We ran DD-PBE0 on HSE06 geometries on the Os_Al defect in α-Al₂O₃ (R3̄c) (charge +2, spin 3/2, about C3 symmetry, nucleus: O with 3 Al at 1.92 to 2.11 Å and 1 Os at 1.96 Å, 1.96 Å from the atom with the most spin, mean of 3 alike) and found that its a_iso(¹⁷O) is -2.25 MHz, its ¹⁷O dipolar hyperfine coupling T (A∥ = a_iso + 2T) is 2.86 MHz and its ∫(ρ↑ − ρ↓) dV over the atom's Voronoi cell is 0.087 electrons. When Si3Ge (P-4m2) with P on 1.04% of the Si sites (3.8×10²⁰ cm⁻³) (ordered alloy, periodic array of neutral dopants, site beside 4 Si, at the undoped r2SCAN lattice, site symmetry -42m, no spin-orbit coupling) is calculated with HSE06 on r²SCAN geometries (remark: this method missed its lab check; another form is close in energy, and other methods may prefer it; the sampled k-points may miss some valleys), the optical mass of the pristine host at the same free-electron density with compensating jellium is 0.419 mₑ and the bare plasma energy of the jellium-doped host at the same electron density is 1.11 eV. We ran RPBE on r²SCAN+rVV10 geometries on a hexagonal wurtzite Al₀.₇₅Y₀.₂₅N(0001) slab between the Ta-terminated (111) surfaces of two TaC electrodes shorted together (8 cation planes thick, ordered alloy with zigzag chains of the rarer cation, rock-salt TaC strained to fit the film, abrupt single-domain model) (remark: not checked against measurements; the electrode is strained by up to 6.2%) and found that its out-of-plane electric field in the film (negative when opposite to the polarization) is 1.5 MV/cm. We ran r²SCAN with semicore states on an O atom (bonded to 2 Ga and 1 Zn at 1.89 to 1.98 Å) in amorphous InGaZnO_x (In/Ga/Zn molar ratio 1/2/1) (defect-free, quenched sample 8) (remark: such values missed their lab check; a learned potential made the glass) and found that its ¹⁷O NMR quadrupolar coupling parameter C_Q is 4.09 MHz. When the etch step *InF4 + HCl(g) → *InF4-Cl + H (on 1 F) (HCl splitting its H-Cl bond) on fluorinated Ia-3 In₂O₃(111) carrying 10.1 F per square nanometre (1.78 nm² cell) is calculated with r²SCAN+rVV10 (remark: the surface has many forms, and lower ones may exist; so low a frequency is only rough), the lower limit on the imaginary-mode frequency ν_i at the saddle point is 89 cm⁻¹. When interstitial Co in HfZrO4 (P21) (an ordered alloy) is calculated with DD-RSH-CAM (remark: a lower state may be missing; this method missed its lab check on levels), the photoluminescence linewidth at 300 K for recombination of a valence-band hole with the defect in charge state +1 is 0.69 eV. When the reaction Ru(hfac)2(CO)2(g) + 8 chd(g) → Ru(s) + 9 C6H6(g) + 6 CO(g) + 12 HF(g) (chd: 1,3-cyclohexadiene, hfac: hexafluoroacetylacetonate) is calculated with RPBE//rev-vdW-DF2 (remark: this method missed its lab check, putting depositions too far uphill), the reaction energy (electronic) is -5.52 eV, the reaction free energy at 200 °C with each gas at 1 bar is -19.20 eV, the reaction free energy at 300 °C with each gas at 1 bar is -21.82 eV and the reaction free energy at 400 °C with each gas at 1 bar is -24.43 eV. When vacancy-mediated migration of Pd in TiSi₂ (Cmcm) (on Ti's site, paired with a vacancy of Ti, axes a < c < b, rich limits set by the pure elements or spontaneous vacancies, ignoring other compounds) is calculated with RPBE on r²SCAN geometries (remark: the same calculation in r2SCAN missed its lab check; diffusion in real samples may be far faster), the activation energy of diffusion with equilibrium vacancies, Ti-rich is 6.04 eV and the activation energy of diffusion with equilibrium vacancies, Si-rich is 4.66 eV. When a Ga dangling bond (backed by three N) with Mg in place of the Ga near the interface of Si3N4 on the polar faces of GaN (0.6 Å into the GaN from interface 1, the Ga face, (0001), of GaN against Si3N4) is calculated with HISS (remark: one site in one model; shallow levels aren't counted; the defect moves or rebonds away from this site), the equilibrium charge state with E_F = E_VBM of GaN is 0.00 e and the q (E_F at GaN CBM) is -2 e. When an O atom (bonded to C, and to 4 Mg of the surface) of intact adsorbed Mo(CO)6 on bare, unpassivated (100) MgO (coverage 0.71 per nm²) is calculated with r²SCAN ΔSCF on r²SCAN+rVV10 geometries (remark: not checked against measurements; a bond of the surface opens), the core-level O 1s binding-energy shift relative to O bonded to C in gaseous hexacarbonylmolybdenum is -3.71 eV, the initial-state part of the O 1s shift (relative to O bonded to C in gaseous hexacarbonylmolybdenum) is -2.65 eV and the final-state (screening) part of the O 1s shift (relative to O bonded to C in gaseous hexacarbonylmolybdenum) is -1.06 eV. We ran transition-state theory on r²SCAN+rVV10 on one Co atom adsorbed on two Rh monolayers grown pseudomorphically on Cu(111) (remark: not checked against measurements; probably depends on the cell's size; the slab's magnetism may be an artefact; the added element's arrangement is assumed; the prefactor is assumed, and may be tenfold off) and found that its k_hop per path along the easiest direction (T = 25 °C) is 2.4e+09 s⁻¹, its k_hop per path along the easiest direction (T = 100 °C) is 9.9e+09 s⁻¹, its k_hop per path along the easiest direction (T = 250 °C) is 5e+10 s⁻¹ and its k_hop per path along the easiest direction (T = 400 °C) is 1.2e+11 s⁻¹. When the aqueous cleavage of the Al-O bond of Al(OH)2(H2O)-OAl(OH)2(H2O) (a cluster model of Al2O3) by HBr (3 further explicit waters, etchant at 1 mol/L, its parts already together, direct path with no adduct) is calculated with LC-ωPBE-D3(BJ)/SMD//B3LYP-D4 (remark: this method missed its lab check; the change with temperature is unreliable; the metal has fewer neighbors than in many solids, so may react far more easily than its film; the metal may hold too few waters; ωB97M-V's barriers on metals are below measured ones; forms with a further bridge, which can be much lower, were left out), the base-10 logarithm of the per-bond Eyring rate in s⁻¹ at 80 °C and a pre-associated etchant concentration of 1 mol L⁻¹ is 3.8. When a 0°-aligned GaS bilayer with one layer shifting laterally from AbbA BccB to AbbA CaaC registry (at -2% biaxial strain, sites lettered from the bottom, anions in capitals) is calculated with DFT-LDA (remark: not checked against measurements), the shear domain wall energy γ_DW from the Frenkel-Kontorova model is 0.700 eV/nm, the energy per unit length of a tensile strain soliton (FK model) is 1.160 eV/nm and the tensile domain wall thickness in the FK model is 7.74 nm. We ran G0W0@ωB97X-D3(BJ)//ωB97X-D3(BJ) on gaseous CuF(vtms) (name: fluoro(vinyltrimethylsilane)copper) (remark: not checked against measurements) and found that its electron binding energy of occupied level 7, numbered downward from the highest with degenerate levels taken together is 11.4 eV, its electron binding energy of occupied level 8, numbered downward from the highest with degenerate levels taken together is 11.6 eV, its electron binding energy of occupied level 9, numbered downward from the highest with degenerate levels taken together is 12.0 eV, its electron binding energy of occupied level 10, numbered downward from the highest with degenerate levels taken together is 12.0 eV, its electron binding energy of occupied level 11, numbered downward from the highest with degenerate levels taken together is 12.2 eV and its electron binding energy of occupied level 12, numbered downward from the highest with degenerate levels taken together is 13.3 eV. We ran RPBE on an ordinary near-interface As–As bond in Al₂O₃/GaAs(001) (As-terminated substrate) (1.5 Å into the GaAs from interface 2, the lower As-terminated (001) face of GaAs against Al2O3, total charge 0, reaction: As-As + H2O → As-OH + H-As) (remark: one path at one site in one model; may include a change elsewhere in the stack; more than one step, with one saddle converged; not checked against measurements) and found that its apparent activation energy relative to the separated neutral site and gas-phase H₂O is 2.10 eV. When the reaction O-SiHCl2* + NH3 → O-SiCl2(NH2)* + H2 (co-reactant's ligand exchange; following O-H* + SiHCl3 → O-SiHCl2* + HCl; the grafted Si is bonded to one O of the surface) on α-cristobalite SiO₂(101) with a single-silanol density of 4.9 nm⁻² (1.63 nm² cell) is calculated with transition-state theory on HSE06-D3(BJ)//r²SCAN+rVV10 with a CCSD(T) cluster correction (remark: r2SCAN+rVV10 missed its lab check on barriers), the log_10 k(300 °C) for barrier crossing by the adsorbed reactant (k in s⁻¹) is -1.5 and the log_10 k(400 °C) for barrier crossing by the adsorbed reactant (k in s⁻¹) is 0.5. When an O atom (bonded to 2 Si at 1.60 to 1.64 Å with an angle of 150°; 3.0 Å from the defect's centre; 4.2 Å into the amorphous SiO2 from the interface) at interstitial H (charge -1; 4.5 Å into the amorphous SiO2 from the interface) in a stack of SiO2 on Si0.75Ge0.25(001) strained to Si is calculated with r²SCAN ΔSCF on HSE06 geometries (remark: atoms' shifts narrowly missed their lab check; one small model of the interface; the alloy is an ordered stand-in), the O 1s core-level shift relative to the same atom in the defect-free structure is -0.86 eV. We ran RPBE on an O vacancy near the interface of SiO2 on the polar faces of GaN (5.5 Å into the amorphous SiO2 from interface 2, the N face, (000-1), of GaN against SiO2, total charge 0, reaction: Si-Si + H2 → Si-H + H-Si) (remark: one path at one site in one model; may include a change elsewhere in the stack; not checked against measurements) and found that its energy of the initial state with respect to the neutral site plus free H₂ is 0.16 eV, its apparent activation energy relative to the separated neutral site and gas-phase H₂ is 1.89 eV and its final-state energy, E_FS, with the bare neutral site and H₂ in the gas phase as the energy zero is -1.14 eV. We ran harmonic transition-state theory on rev-vdW-DF2 on the reaction Rh(C2H4)2(acac)* + O* → Rh(C2H4)2* + CH3C(O)2CHC(CH3)O* on Rh(111) precovered with 7.6 O per nm² (1.57 nm² cell, acac: acetylacetonate) (remark: this method missed its lab check on clean surfaces' barriers; the layer has a lower arrangement that the search missed; the barrier may be too high, as the path starts above the reactants' lowest state; the layer rearranges into a higher form than its reference, and a lower one may exist; the search may have missed a lower arrangement of the layer; the barrier may be too low, as DFT didn't follow the whole path; DFT didn't follow the whole path; may be too fast, as any rise to the separated fragments isn't counted) and found that its log10 of the forward rate constant in s⁻¹ at 200 °C, per site at unit coverages is -6.8, its log10 of the forward rate constant in s⁻¹ at 300 °C, per site at unit coverages is -3.5 and its log10 of the forward rate constant in s⁻¹ at 400 °C, per site at unit coverages is -1.3. We ran ωB97X-D3(BJ) on the gas-phase reaction Hf(CH3O)(MeCp)2(CH3) + cyclo[CH2SiH2CH2SiH2] → Hf(CH2SiH2CH2SiH2(cyclo[CHCHCHCHC(CH3)]))(CH3O)(MeCp)(CH3) (second reactant: a molecular model of a carbosilane ring of two Si; surface modeled: a low-k organosilicate) and found that its r(Hf···C) in the product (cleaved bond) is 4.39 Å, its Mayer bond order of the broken Hf-C bond in the product is 0.00, its length of the newly formed Hf–C bond in the product is 2.24 Å, its Mayer's bond order for the new hafnium-carbon bond in the reaction product is 0.90, its length of the newly formed Si–C bond in the product is 1.89 Å and its Mayer's bond order for the new silicon-carbon bond in the reaction product is 0.92. When an O vacancy with added H and OH near the interface of SiO2 on Si(001) (model 2) (0.8 Å into the Si from interface 1) is calculated with r²SCAN (remark: one site in one model; a lower structure may be missing; not checked against measurements), the E_pass with H₂ and O₂ molecules, E_F at midgap of Si, negative means exothermic is -3.46 eV and the passivation reaction energy (negative if exothermic) from H2O (Fermi level at mid-gap of Si) is -0.97 eV. When a Vac_P-N_P pair in zincblende GaP (charge +1, atom: Ga with 1 N at 1.96 Å and 2 P at 2.34 Å, 2.0 Å from the defect) is calculated with r²SCAN ΔSCF (remark: such values missed their lab check, which had only other elements; one k-point can split like atoms by about 0.3 eV), the Ga 2p core-level shift (CLS) referenced to the ideal bulk crystal is 1.09 eV, the initial-state component of the gallium 2p XPS chemical shift, referenced to the defect-free host is 1.03 eV and the final-state relaxation contribution to the Ga 2p BE shift from the perfect-lattice value is 0.06 eV. When an O atom (bonded to 2 In and 1 Zn; 3.06 Å from the defect) at an O vacancy holding one H (charge +1; as H on metal; the missing O was bonded to 3 In; nearest metals In at 2.0 Å, In at 2.1 Å, In at 2.4 Å, Ga at 3.1 Å and Zn at 3.3 Å) in amorphous InGaZnO_x (In/Ga/Zn molar ratio 2/3/1) is calculated with LAK on r²SCAN geometries (remark: such values missed their lab check; a learned potential made the glass), the ¹⁷O NMR quadrupolar coupling parameter C_Q is 5.31 MHz. When polar orthorhombic ZrO₂ (space group 29) with cation-site La at 6.25% and compensating O vacancies on 1.56% of the O sublattice (clamped to the polar phase's (111) plane at +3% biaxial strain, in its own lowest orientation, one quasi-random Zr30La2O63 cell) is calculated with r²SCAN+rVV10 (remark: not checked against measurements), the total energy referenced to the monoclinic film is 42.2 meV per formula unit. We ran rev-vdW-DF2 on solid Fe(C11H16BO2)(C5H5) (C11H16BO2 has SMILES CC1(C)OB([c-]2cccc2)OC1(C)C) (molecular crystal, space group P21/c, 4 formula units per primitive cell) and found that its ⟨Fe–C⟩ is 2.040 Å, its closest approach of oxygen and hydrogen atoms in different molecules is 2.37 Å, its closest approach of carbon and hydrogen atoms in different molecules is 2.78 Å and its min. intermol. H-H dist. is 2.25 Å. We ran r²SCAN+rVV10 on the polar Pca2₁ phase of Hf₀.₅Zr₀.₅O₂ with 12.5 cat.% Ti ((001) film at -2% biaxial strain, one quasi-random Hf14Zr14Ti4O64 cell, uniform polarization reversal with oxygen crossing the cation planes, through Pbcm) (remark: this method missed its lab check; real films switch at far lower fields) and found that its intrinsic E_c from the steepest slope of the path (forward) is 12.9 MV/cm and its intrinsic coercive field from the maximum slope of the switching path, backward is 12.8 MV/cm. When gaseous InMe(iBu) (name: isobutyl(methyl)indium) is calculated with binary-encounter-Bethe (BEB) theory on G0W0 levels//ωB97X-D3(BJ) (remark: not checked against measurements), the total electron-impact ionization cross section Q_ion(50 eV) is 19.6 Å², the total electron-impact ionization cross section Q_ion(70 eV) is 20.4 Å², the total electron-impact ionization cross section Q_ion(100 eV) is 19.7 Å², the total electron-impact ionization cross section Q_ion(200 eV) is 15.5 Å², the total electron-impact ionization cross section Q_ion(500 eV) is 9.16 Å² and the total electron-impact ionization cross section Q_ion(1000 eV) is 5.58 Å². When the gas-phase dissociative ionization e⁻ + AsMe2(NHtBu) → AsMe(NHtBu)⁺ + CH3 + 2 e⁻ is calculated with r²SCAN-D4//ωB97X-D3(BJ) (remark: not checked against measurements), the minimum energy thermochemically required for the reaction at 0 K is 8.69 eV. When the recoil ejection of NH from the surface of a-Si₂N₂O (NH₂: 1.7 nm⁻², OH: 3.4 nm⁻², NH: 3.4 nm⁻²) (kick along the outward normal to the group NH as a whole, which has 2 N-Si bonds to the surface and whose N lies 1.94 Å below the highest atom, 1.18 nm² cell at 0 K, one trajectory after a recoil of 10.66 eV) is calculated with r²SCAN molecular dynamics (remark: a learned potential made the glass), the restoring force on NH at 4.76 fs is 7.44 eV/Å, the restoring force on NH at 10.3 fs is 7.64 eV/Å, the restoring force on NH at 18.48 fs is 3.72 eV/Å, the restoring force on NH at 30.84 fs is -0.45 eV/Å, the restoring force on NH at 44.21 fs is 0.46 eV/Å and the restoring force on NH at 58.4 fs is -0.01 eV/Å. When the ligand transfer F* + CH3COCl → Cl* + CH3COF, which hands Cl to a top Ga atom (originally bonded to 3 F and 2 O) on fluorinated β-Ga2O3(010), with 11.6 F per nm² (1.37 nm² cell) is calculated with r²SCAN+rVV10 (remark: this method missed its lab check on barriers; a lower path may exist; the barrier may be largely the molecule's release from another site; the saddle covers only part of the step; the surface is metastable, as it has a lower form), the ΔE‡ relative to the adsorbed state is 0.29 eV and the transition-state energy relative to the separated reactants is -0.91 eV. We ran RPBE//rev-vdW-DF2 on the reaction SiH3Cl* → SiH3* + Cl* on Ni/Si-terminated NiSi(111) precovered with 6.9 Cl per nm² (1.16 nm² cell) (remark: the surface itself rearranges; the layer rearranges into a higher form than its reference, and a lower one may exist; DFT didn't follow the whole path; the reactant is unbound in this method, so this means little) and found that its activation energy from the adsorbed reactant is 2.28 eV. We ran LAK on r²SCAN geometries on an In atom (bonded to 6 O at 2.07 to 2.43 Å) in amorphous indium gallium oxide with an atomic In:Ga ratio of 2:1 (defect-free, quenched sample 4) (remark: such values missed their lab check, which had only other elements; a learned potential made the glass) and found that its ¹¹⁵In quadrupole coupling C_Q (eQV_zz/h) is 218 MHz.